r²SCAN+SOC gives PbPtTiO6 (lead platinum titanium oxide) (space group P-31c) a valence spin splitting of 0.00 meV, a valence spin splitting coefficient α of 0.00 eV Å, a conduction spin splitting of 0.00 meV and a conduction spin splitting coefficient α of 0.00 eV Å. DFT-r2SCAN gives Ca2Rh4GaSn3 (space group P-4m2) an electrons per atom (filled shells, Sn 5s) of 1.4, a band centre from the Fermi level (filled shells, Sn 5s) of -7.99 eV, an electrons per atom (filled shells, Sn 5p) of 2.8 and a band centre from the Fermi level (filled shells, Sn 5p) of -3.19 eV. r²SCAN+SOC gives Mn2CrGe (manganese chromium germanide) (space group Fm-3m) an orbital moments (spins along a, Mn) of 0.007 μB and an orbital moments (spins along a, Cr) of -0.015 μB. DFT-r2SCAN gives intermetallic FeRh2 (space group Cmmm) a volume of 13 Å³ per atom. DFT-r2SCAN gives intermetallic SrAgZn (space group Pnma) a reflectance (450 nm) of 70 %, a reflectance (550 nm) of 68 %, a reflectance (633 nm) of 65 % and a reflectance (650 nm) of 65 %. r²SCAN+rVV10 shifted to the HSE06 gap predicts that CsNaB2Cl8 (space group P-3) has an onset of direct absorption at 1 per μm of 7.61 eV, a calculated onset above band gap of 0.13 eV, an onset of direct absorption at 10 per μm of 7.89 eV, a direct absorption at 589 nm of 0.00 per μm and an efficiency of an ideal solar cell 0.5 μm thick by direct absorption of 0.0 %. DFT-r2SCAN predicts that Ca3Ni8Zn (space group R3m) has a states at the Fermi level per eV per atom of its element (Ca 3d) of 0.20, a states at the Fermi level per eV per atom of its element (Ni 3d) of 0.79 and a states at the Fermi level per eV per atom of its element (Zn 3d) of 0.004. DFT-r2SCAN predicts that intermetallic LaYCo6 (space group R3m) has an electrons per atom (filled shells, La 5d) of 2.7, a band centre from the Fermi level (filled shells, La 5d) of -2.47 eV, an electrons per atom (filled shells, La 4f) of 0.3, a band centre from the Fermi level (filled shells, La 4f) of -1.63 eV, an electrons per atom (filled shells, Y 4d) of 2.3 and a band centre from the Fermi level (filled shells, Y 4d) of -2.64 eV. r²SCAN+rVV10 gives Ba8P3NI4 (space group R-3m) a mean Bader basin volume (Ba) of 29.8 Å³, a mean Bader basin volume (P) of 42.5 Å³, a mean Bader basin volume (N) of 26.4 Å³ and a mean Bader basin volume (I) of 53.1 Å³. r²SCAN+U gives Cd2PtPuO6 (cadmium platinum plutonium oxide) (space group C2/m) a calculated whole band gap of the insulating spin of 2.37 eV. DFT-r2SCAN predicts that intermetallic YPd2Ga (space group R-3m) has an electrons per atom (filled shells, Ga 4p) of 2.3 and a band centre from the Fermi level (filled shells, Ga 4p) of -3.01 eV. DFT-r2SCAN predicts that Ti6PtSb2 (titanium platinum antimonide) (space group P-62m) has a formation energy of -0.6 eV per atom.